Computed values

formula  symmetry  case  functional  result
GeLiRuTa  F-43m  -  DFT-PBEsol  hole mass (harmonic mean over directions) 0.594 m_e; shear modulus (Hill average) 86.75 GPa; Young's modulus (Hill average) 226.0 GPa; elastic constant C11 257.1 GPa; elastic constant C12 157.6 GPa
C2CuNa  P4/mmm  +2% (110) biaxial strain  r2SCAN+D4  lowest optical phonon at the zone centre (negative if imaginary) 99.31 cm⁻¹